DFT results

* As<sub>2</sub>Ni<sub>7</sub>P<sub>2</sub>Si in #139: DFT (r2SCAN) CIE L* 84, CIELAB a* -2, yellowness (b*) 5, chroma (C*<sub>ab</sub>) 5
* AuSi<sub>2</sub>Ti<sub>2</sub> in #127: DFT (r2SCAN) CIE L* 75, CIELAB a* 4, yellowness (b*) 3, chroma (C*<sub>ab</sub>) 5